Calculated properties

Q: What does WC give for CuZnHgBSe₄ in C2 (remark: doubtful: it includes the strain energy of another functional's geometry)?
A: The mixing enthalpy with respect to I4̄ CuHg₂BSe₄ and I4̄ CuZn₂BSe₄ is -10.92 meV per atom.